First-principles data

Compound & Space group & Case & Functional & Remark & Result \\
\hline
rutile tin dioxide & - & Bi substituting for Sn (Bi$_\text{Sn}$), total magnetic moment 1 μB for q = 0 and 0 μB for q = -1 & HSE06 & such barriers missed their lab check, and real ones can be far lower & classical electron-capture energy barrier from the crossing of the configuration-coordinate curves, initial charge 0 0.05 eV; E$_b$ (Marcus), electron capture, q = 0 0.05 eV; classical barrier for hole capture at charge state -1 (configuration-coordinate diagram) 1.04 eV; Marcus-theory energy barrier to hole capture, initial charge -1 1.02 eV \\
molybdenum mononitride & Pnma, No. 62 & Br interstitial defect (Br$_\text{i}$), Br kicks out one N and occupies its site, HBr and H$_2$ partial pressures of 1 bar each, neglecting compound formation & r2SCAN+rVV10 on rescaled r2SCAN geometries & not checked against measurements; the defect's cell may have distorted, which slightly raises its energy; the small cell strains the interstitial, raising its energy & log₁₀ solubility of Br (Br/host atomic ratio) at 100 °C -119.8; log₁₀ solubility of Br (Br/host atomic ratio) at 400 °C -68.9; log₁₀ solubility of Br (Br/host atomic ratio) at 800 °C -45.2 \\
reaction N2* → 2 N* on Al/Cu-terminated η2-CuAl(001) (axes b < c < a) & - & - & harmonic transition-state theory on rev-vdW-DF2 & this method missed its lab check on barriers & log10(k$_f$/s⁻¹) at 200 °C -4.7; log10(k$_f$/s⁻¹) at 300 °C -1.9; log10(k$_f$/s⁻¹) at 400 °C 0.1; log10 of the reverse rate constant in s⁻¹ at 300 °C, per site at unit coverages -6.4; log10 of the reactive sticking probability at 300 °C -15.2 \\
orthorhombic antimony selenide & Pnma, No. 62 & Ba substituting for Sb (Ba$_\text{Sb}$), Wyckoff 4c, CN = 6 (Se), d$_{avg}$ = 2.95 Å & HSE06 & not checked against measurements & most positive stable charge state 1 e; lowest value of q among the stable charge states -1 e \\
metal-ferroelectric-metal stack of (001)-oriented P4mm KNbO$_3$ and Ir(001) electrodes at zero bias & - & N = 16 cation planes, terminations NbO$_2$ (bottom) and KO (top), Ir electrodes, fcc, in-plane lattice set by the film, sharp interfaces, single domain, P toward the top interface & r2SCAN+rVV10 & not checked against measurements; a band edge is near the Fermi level in r2SCAN+rVV10, so carriers may spill into the film & out-of-plane polarization ratio P$_{mid}$-film/P$_{bulk}$ 92 % \\
polar Pca2₁ Hf$_{0.5}$Zr$_{0.5}$O$_2$ containing Sr on 3.12% of cation sites together with compensating O-site vacancies on 1.56% of O sites & - & (111) thin film, in-plane biaxial strain +2%, one Zr$_{16}$Hf$_{15}$SrO$_{63}$ quasirandom supercell, homogeneous ferroelectric switching with the path passing through the tetragonal polymorph & r2SCAN+rVV10 & the tetragonal structure is no minimum here, so the path may pass by others & mean anion displacement between the two polarization states, relative to the cations 0.468 Å; effective charge per anion over the polarisation reversal path -1.96 e \\
initially bare Al(111), then modified (added F: 14.5 per nm²) & - & recoil ejection of F from the surface, kick along the outward normal to the F atom, which has 1 F-Al bond to the surface and is outermost, 0.83 nm² cell at 0 K, one trajectory after a recoil of 8.851 eV & r2SCAN molecular dynamics & - & peak pull-back force F$_{max}$(F) 4.45 eV/Å; outward normal displacement of F at peak force 0.54 Å; polar ejection angle θ as the F clears the surface 16 °; kinetic energy of the outgoing fluorine atom transverse to the surface normal as it comes free 0.14 eV; E$_k$(slab) when the F gets clear of the surface 0.51 eV; maximum atomic displacement in the slab as the F atom clears the surface 0.46 Å \\
H diffusion along the coincidence interface of Ru(0001) with Ti(0001) & - & coincidence lattice with 16:13 surface cells, θ = 13.9°, ε(Ti) = 2.2%, 2.2% & r2SCAN & this method missed its lab check; an idealized interface; metastable, as the host can rebuild around the defect; the defect probably lies lower away from the interface & activation energy for diffusion along [2$\bar{1}$$\bar{1}$0] (including any defect formation energy) 0.48 eV; activation energy for diffusion along [01$\bar{1}$0] (including any defect formation energy) 0.48 eV; activation energy in the easiest direction minus the bulk value -0.04 eV; activation energy of the triple product sδD_gb minus that of bulk diffusion (easiest direction) -0.61 eV \\
near-interface V_O, monoclinic HfO$_2$(001) on amorphous SiO$_2$ & - & 0.6 Å into the amorphous SiO2 from interface 2, total charge +1, reaction: H in the O vacancy → the vacancy + H on a nearby anion & r2SCAN & one path at one site in one model; the end is hardly a minimum; the products have a lower arrangement; only H's modes are counted, with one too many at the saddle; not checked against measurements & ΔE$_{ZPE}$‡ (forward, H) 0.036 eV; ZPE correction to the forward barrier (D) 0.026 eV; zero-point energy correction to the reverse barrier for hydrogen -0.022 eV; zero-point energy correction to the reverse barrier for deuterium -0.015 eV; ZPE(final state) − ZPE(initial state), H isotope 0.058 eV; reaction ZPE change, products minus reactants, with D 0.041 eV \\
monoclinic gallium oxide & - & complex formed by Al substituting for Ga and the O vacancy (Al$_\text{Ga}$–V$_\text{O}$), with the O site 3-coordinated by Ga (⟨d⟩ = 1.91 Å) and the Ga site 6-coordinated by O (⟨d⟩ = 2.00 Å), net spin moment 0 μ_B at q = +2, 1 μ_B at q = +1, q = +2 metastable & DD-r2SCAN & one charge is never the lowest (negative U); the pair isn't bound at some charges & generalized coordinate change ΔQ, charge states +2/+1 8.59 amu^½ Å; maximum atomic displacement between charge states +2 and +1 0.97 Å \\
bilayer of GaSe-type GaInS2 (S-Ga-In-S from the bottom) on GaSe-type GaInS2 (S-In-Ga-S from the bottom) in AbbA BccB stacking & - & stacking listed bottom to top, anions in uppercase & HSE06 on r2SCAN+rVV10 geometries & not checked against measurements & atom-averaged electrostatic potential of the upper layer minus that of the lower layer 4.1 mV \\
m-zirconia & - & complex formed by N substituting for O and Si substituting for Zr (N$_\text{O}$–Si$_\text{Zr}$), charge 0, spin 1/2, on the O site with 4 Zr at a mean 2.21 Å, about C1 symmetry, nucleus: O with 3 Zr at 2.05 to 2.15 Å, 3.24 Å from the atom with the most spin & DD-PBE0 on HSE06 geometries & this charge is never the stable one & isotropic hyperfine interaction with the oxygen-17 nucleus -1.98 MHz; uniaxial hyperfine constant b of the oxygen-17 nucleus (A∥ = a + 2b) -1.83 MHz; quadrupolar coupling constant χ of oxygen-17 -0.66 MHz; site spin magnetisation (Voronoi-cell integration) 0.012 electrons \\
hafnium carbide & Fm$\bar{3}$m, No. 225 & Ru diffusion via vacancies, substitutional on the C site, paired with V_C & r2SCAN & - & net atomic charge of Ru from Bader analysis, lowest-energy state -1.52 e; local magnetic moment on Ru in the most stable configuration 0 Bohr magnetons; relaxation volume in the lowest-energy state 15.6 Å3; shortest Ru-Hf distance in the lowest-energy state 2.34 Å; shortest Ru-C distance in the lowest-energy state 2.69 Å \\
dication [V(H$_3$SiO$_4$)(H$_2$O)$_5$]²⁺ in water & - & octahedral, triplet, ligand bound by 1 O, protonated at O ×3; ligand, in any protonation state: silicate & ωB97M-V/SMD//B3LYP-D4 with 12 explicit outer waters & - & sum of IAO charges on the outer-shell water molecules 0.75 e \\
amorphous InGaZnO_x (In/Ga/Zn molar ratio 2/1/1) & - & O atom (bonded to 2 In, 1 Ga and 1 Zn; 2.72 Å from the defect) at an O vacancy with one H 2.6 Å away (charge -1; as H on metal; the missing O was bonded to 2 In and 2 Zn; the metals nearest to the vacant site are Zn at 1.6 Å, In at 1.9 Å, In at 2.1 Å, Zn at 2.5 Å and Zn at 3.5 Å) & HSE06 on r2SCAN geometries & such values missed their lab check; a learned potential made the glass; metals trap two of the electrons, and in HSE06 such forms are almost never as stable as charge +1 & oxygen-17 quadrupolar coupling C_Q -3.11 MHz \\
initially bare Cu(100), after adsorbing 15.8 F per nm² & - & reaction F(g) → F(surface), 1.01 nm² cell & rev-vdW-DF2//r2SCAN+rVV10 & r2SCAN+rVV10 missed its lab check; a rebuilt layer, which a real surface needn't reach & integral reaction energy at this coverage, averaged from zero coverage -3.80 eV \\
slab model of the monoclinic ZrO$_2$ ($\bar{1}$11) surface (P21/c, free-standing, 6 cation layers) & - & no adsorbates, 1 La substituting for Zr and 1 F substituting for O per 44 Å² supercell, dopants in the second cation plane & r2SCAN+rVV10 & this method missed its lab check & relative energy of La at this site vs. the film center (negative if more stable here) -0.093 eV per La \\
monoclinic hafnium oxide & P2$_1$/c, No. 14 & complex formed by W substituting for Hf and the O vacancy (W$_\text{Hf}$–V$_\text{O}$), charge -1, spin 3/2, on the O site with 3 Hf at a mean 2.08 Å, about C1 symmetry, nucleus: O with 3 Hf at 2.08 to 2.14 Å, 2.82 Å from the atom with the most spin & r2SCAN on HSE06 geometries & - & quadrupolar coupling constant χ of oxygen-17 1.58 MHz; site spin magnetisation (Voronoi-cell integration) 0.028 electrons \\
periclase (magnesium oxide) & - & complex formed by Sc substituting for Mg and the O vacancy (Sc$_\text{Mg}$–V$_\text{O}$), charge 0, spin 1/2, about C2v symmetry, nucleus: Mg with 5 O at 2.07 to 2.14 Å, 2.93 Å from the atom with the most spin, mean of 2 alike & HSE06 & - & e²qQ/h for ²⁵Mg -3.34 MHz; electric field gradient asymmetry parameter 0.10; site spin magnetisation (Voronoi-cell integration) 0.079 electrons; s contribution to the site's PAW-sphere spin magnetisation 0.009 electrons; atomic p spin population ρ$_p$ (PAW sphere) 0.008 electrons; atomic d spin population ρ$_d$ (PAW sphere) 0.003 electrons \\
Si0.5Ge0.5(100)-(2×1), with one H on each dimer atom & - & etch step (*Ge)2(*SiH)Ge• + CH3F(g) → (*Ge)2(*SiH)GeF + CH3(g) (the dangling bond taking F from CH3F), 1.22 nm² cell & transition-state theory on HSE06-D3(BJ)//r2SCAN+rVV10 & this method missed its lab check on barriers; one random arrangement of the alloy; semilocal DFT tends to lower or remove radicals' barriers & log10 of the rate of passage through the TS in s⁻¹ per free site from the gas-phase reactant at 1 Torr and 25 °C -13.5; log10 of the rate of passage through the TS in s⁻¹ per free site from the gas-phase reactant at 1 Torr and 250 °C -5.8; log10 of the rate of passage through the TS in s⁻¹ per free site from the gas-phase reactant at 1 Torr and 600 °C -1.5; log10 of the rate constant in s⁻¹ for reaction from the adsorbed state at 25 °C -7.1; log10 of the rate constant in s⁻¹ for reaction from the adsorbed state at 250 °C 1.6 \\
amorphous gallium-zinc oxide (2:1 Ga:Zn) & - & O atom (bonded to 2 Ga and 1 Zn; 3.17 Å from the defect) at an O vacancy (charge +2; the missing O was bonded to 3 Ga; nearest metals Ga at 2.0 Å, Ga at 2.5 Å, Ga at 3.1 Å, Ga at 3.5 Å and Ga at 3.5 Å) & HSE06 on r2SCAN geometries & such values missed their lab check; a learned potential made the glass & oxygen-17 quadrupolar coupling C_Q 5.44 MHz \\
Ga_As substitutional defect near the HfO$_2$/GaAs(110) interface & - & d = 7.3 Å from interface 1 on the GaAs side, upper GaAs (110) face contacting HfO$_2$, 4×Ga coordination & TASK & one site in one model; the same calculation in HSE06 missed its lab check & effective correlation energy U_eff at charge state +1 0.58 eV; effective correlation energy U_eff at charge state 0 0.35 eV; effective correlation energy U_eff at charge state -1 0.38 eV \\
amorphous gallium-zinc oxide (5:1 Ga:Zn) & - & O atom (bonded to 2 Ga and 1 Zn; 2.85 Å from the defect) at an O vacancy (charge +2; the missing O was bonded to 3 Ga; nearest metals Ga at 2.1 Å, Ga at 2.6 Å, Ga at 2.7 Å, Ga at 2.9 Å and Ga at 3.8 Å) & LAK on r2SCAN geometries & such values missed their lab check; a learned potential made the glass; includes a lasting rearrangement of the glass & oxygen-17 quadrupolar coupling C_Q -5.69 MHz \\
clean rhodium (111) surface & - & ordered monolayer of the phosphonic acid C10H6F17O3P (R-PO(OH)2 → RPO3* + H2, R = 1H,1H,2H,2H-perfluorodecyl), areal density 2.68 nm⁻², 1-molecule supercell & rev-vdW-DF2 & this kind of calculation missed its lab check & coating thickness t (highest atom of the surface before coating to highest atom of the monolayer, H ignored) 13.3 Å \\